First-principles data

formula  space group  case  theory  calculated lowest direct band-gap energy E_dir [eV]
KLaSn2O6  P4/mmm  +1% uniaxial strain along [001]  GGA-PBEsol  1.851
ordered Ga0.5Al0.5N  P3m1  -  HSE06@PBE  3.992
ordered Ge0.5Si0.5O2  P2_1  biaxially strained by -0.75% in the (001) plane  B3LYP  6.090
ordered Mg0.75Zn0.25O  Cmmm  -  GW (G0W0 from PBE)  5.379